* surface reaction CH3NCH(ads) + O(ads) → CH3NC(ads) + OH(ads) on Ni(111): r2SCAN+rVV10//rev-vdW-DF2 (remark: not checked against measurements) ΔE_rxn (species adsorbed separately) -0.03 eV
* surface reaction SiF2I* → SiF2* + I* over ZrSi2(021), Si-terminated, axes c < a < b: RPBE//rev-vdW-DF2 (remark: not checked against measurements) ΔE_rxn (species adsorbed separately) -0.83 eV